Simulation summary

alpha-aluminum oxide (space group R-3c), Tc_Al center, charge +1, spin 3/2, about C3 symmetry, nucleus: Al with 6 O at 1.84 to 1.99 Å, 3.56 Å from the atom with the most spin, mean of 3 alike by HSE06 hybrid DFT (remark: the isotropic part lacks core polarization) -> aluminum-27 A-tensor principal value closest to zero 2.62 MHz, intermediate-magnitude principal value of the ²⁷Al hyperfine tensor 2.70 MHz, principal ²⁷Al hyperfine coupling of largest magnitude 4.77 MHz